Simulation summary

crystal, symmetry, theory, result
Y2Ir3Si4, #64, DFT-r2SCAN, reflectivity for light of wavelength 450 nm 40 %; reflectivity for light of wavelength 550 nm 44 %; reflectivity for light of wavelength 633 nm 49 %; reflectivity for light of wavelength 650 nm 51 %
BaNd2CuO5, #127, DFT-r2SCAN, in-plane (ab) electron effective mass 11 m_e; electron effective mass along c 6.6 m_e
C13H20BrNO4, P-1, r²SCAN+rVV10, n(C 2p) per atom summed over filled states 2.8; band center ε_2p − E_VBM of occupied C states -4.56 eV; n(H 1s) per atom summed over filled states 0.7; band center ε_1s − E_VBM of occupied H states -5.12 eV; n(O 2p) per atom summed over filled states 4.6; band center ε_2p − E_VBM of occupied O states -3.18 eV
Y2GaGe, #38, DFT-r2SCAN, mean atomic volume 23 Å3/atom
YZnSi, P63/mmc, DFT-r2SCAN, reflectivity for light of wavelength 450 nm 42 %; reflectivity for light of wavelength 550 nm 49 %; reflectivity for light of wavelength 633 nm 48 %; reflectivity for light of wavelength 650 nm 47 %
K3ThCl7, #8, DFT-HSE06, theoretical bandgap 6.0 eV
LaPt2Ga2, #139, DFT-r2SCAN, real part of the dielectric constant at a wavelength of 633 nm -4.5; absorptive part ε_2 of the complex permittivity for 633 nm light 7.8
Sc6Ag5Zn, #65, DFT-r2SCAN, mean atomic volume 20 Å3/atom
Sr2Ca6La, #187, DFT-r2SCAN, net magnetization 0.0 μB/atom
Sc4Zn, #139, DFT-r2SCAN, mean atomic volume 23 Å3/atom
Ra3MnSn2O9, #164, r²SCAN+U, Mn–O nearest-neighbor distance 1.98 Å; Sn–O nearest-neighbor distance 2.08 Å; Ra–O nearest-neighbor distance 2.89 Å
C8H21O4PS, #2, r²SCAN+rVV10 shifted to the HSE06 gap, n(0) 1.58; high-frequency dielectric constant 2.50; refractive index n (λ = 589 nm) 1.59; long-wavelength birefringence 0.023; optical birefringence at 589 nm 0.023; Abbe value 72
K3NpV2Se6, C2/m, r²SCAN+rVV10, plasma energy ħω_p 0.37 eV; √⟨v_F²⟩ 0.47 ×10⁵ m/s; figure of merit ρ_0λ 175 ×10⁻¹⁶ Ω m²; minimum plasma frequency 0.34 eV; highest plasma frequency ω_p in any direction 0.40 eV; resistivity–mean free path product along the best axis 148 ×10⁻¹⁶ Ω m²
Y2Cu3Al, Fmmm, DFT-r2SCAN, reflectivity for light of wavelength 450 nm 40 %; reflectivity for light of wavelength 550 nm 70 %; reflectivity for light of wavelength 633 nm 77 %; reflectivity for light of wavelength 650 nm 77 %
Bi6O8S, #148, DFT-r2SCAN, first-order pressure coefficient of the electronic gap -18.8 meV/GPa; theoretical derivative of the band gap with respect to ln V 0.35 eV; theoretical hydrostatic deformation potential of the lowest direct gap (dE/d ln V) -0.22 eV; bulk modulus under hydrostatic loading 18.4 GPa
Mg3In2Cl8, C2/m, r²SCAN+rVV10, in-plane m_e* 1.9 m_e; density-of-states mass of conduction electrons 4.9 m_e; N_c at 300 K 2.7e+20 cm⁻³; splitting between the lowest and second-lowest conduction bands 0.02 eV; hole effective mass 1.2 m_e; hole effective mass parallel to the layers 2.9 m_e